Computed values

formula & space group & theory & result & experiment \\
\hline
Mg2GeO4 & Imma, No. 74 & r²SCAN & mass density 4.26 g/cm³; E_hull (compound itself excluded from the hull) 52 meV atom⁻¹; cohesive energy (E_coh) 5.18 eV/atom & Mg2GeO4 (olivine, Pnma): density = 4.029 g/cm³ (single crystal, 298 K) \\
Sc(NH3)Cl3 & P-1, No. 2 & r²SCAN & mass density 2.00 g/cm³; E_hull (compound itself excluded from the hull) -7 meV atom⁻¹; cohesive energy (E_coh) 3.94 eV/atom & - \\
Pd3PtBi4 & Cm & r²SCAN & mass density 13.03 g/cm³; E_hull (compound itself excluded from the hull) 61 meV atom⁻¹; cohesive energy (E_coh) 3.62 eV/atom; DOS(EF) 0.42 per eV per atom & - \\
rhodarsenide (Rh2As) & - & r²SCAN & mass density 10.83 g/cm³; E_hull (compound itself excluded from the hull) 111 meV atom⁻¹; cohesive energy (E_coh) 4.99 eV/atom; DOS(EF) 0.67 per eV per atom & - \\
Cu6Cd3SnGe2S12 & I-42m & r²SCAN & mass density 4.67 g/cm³; E_hull (compound itself excluded from the hull) 7 meV atom⁻¹; cohesive energy (E_coh) 3.55 eV/atom & - \\
Zr5Ga4 & P63/mcm & r²SCAN & mass density 6.97 g/cm³; E_hull (compound itself excluded from the hull) 49 meV atom⁻¹; cohesive energy (E_coh) 5.04 eV/atom; DOS(EF) 0.85 per eV per atom & - \\
Si3AsTe6 & P21/m & r²SCAN+rVV10 & mass density 5.48 g/cm³; E_hull (compound itself excluded from the hull) 161 meV atom⁻¹; cohesive energy (E_coh) 3.17 eV/atom; DOS(EF) 0.34 per eV per atom & - \\
cesium copper selenide CsCuSe4 & P2_12_12_1, No. 19 & r²SCAN & mass density 4.69 g/cm³; E_hull (compound itself excluded from the hull) -6 meV atom⁻¹; cohesive energy (E_coh) 2.96 eV/atom & - \\